Computed values

With r2SCAN+rVV10, we obtain for Cs4MgS3 (#2) a crystallographic density D_x of 3.96 g/cc, a signed distance to the hull of all other phases (positive above) of 26 meV/atom and a cohesive energy per atom of 3.19 eV/atom. With r2SCAN meta-GGA, we obtain for Ba4Sr5Mn8TiO27 (#166) a crystallographic density D_x of 5.51 g/cc, a signed distance to the hull of all other phases (positive above) of 54 meV/atom and a cohesive energy per atom of 5.43 eV/atom. With r2SCAN meta-GGA, we obtain for Sn3V4O16 (C2/m) a crystallographic density D_x of 4.41 g/cc, a signed distance to the hull of all other phases (positive above) of 133 meV/atom and a cohesive energy per atom of 5.29 eV/atom. Calculations on Ti2GeSi3 (#51) with r2SCAN meta-GGA yield a crystallographic density D_x of 4.77 g/cc, a signed distance to the hull of all other phases (positive above) of 28 meV/atom, a cohesive energy per atom of 5.04 eV/atom and a N(E_F) of 0.23 per eV per atom. With r2SCANh, we obtain for Lu16W7ReO47N (#1) a crystallographic density D_x of 9.77 g/cc and a signed distance to the hull of all other phases (positive above) of 31 meV/atom. With r2SCAN meta-GGA, we obtain for Zr2C (#164) a crystallographic density D_x of 6.18 g/cc, a signed distance to the hull of all other phases (positive above) of 45 meV/atom, a cohesive energy per atom of 7.03 eV/atom and a N(E_F) of 0.50 per eV per atom. With r2SCAN+U, we obtain for Ni6WO9 (#148) a crystallographic density D_x of 7.01 g/cc and a signed distance to the hull of all other phases (positive above) of 101 meV/atom. With r2SCAN meta-GGA, we obtain for MnGa15As15Se (#160) a crystallographic density D_x of 5.21 g/cc, a signed distance to the hull of all other phases (positive above) of 26 meV/atom and a cohesive energy per atom of 3.31 eV/atom. Calculations on KCa2Ni2Ru4P6 (#139) with r2SCAN meta-GGA yield a crystallographic density D_x of 5.44 g/cc, a signed distance to the hull of all other phases (positive above) of -3 meV/atom, a cohesive energy per atom of 4.89 eV/atom and a N(E_F) of 0.38 per eV per atom. With r2SCAN meta-GGA, we obtain for KTlAl2As4S10 (P1) a crystallographic density D_x of 3.29 g/cc, a signed distance to the hull of all other phases (positive above) of 26 meV/atom and a cohesive energy per atom of 3.48 eV/atom. With r2SCAN meta-GGA, we obtain for LiAlSnSiN4 (I-4) a crystallographic density D_x of 4.44 g/cc, a signed distance to the hull of all other phases (positive above) of 49 meV/atom and a cohesive energy per atom of 4.96 eV/atom. Calculations on WMo2Ni3Pd3 (Pmmn) with r2SCAN meta-GGA yield a crystallographic density D_x of 11.90 g/cc, a signed distance to the hull of all other phases (positive above) of 45 meV/atom, a cohesive energy per atom of 5.08 eV/atom and a N(E_F) of 0.58 per eV per atom.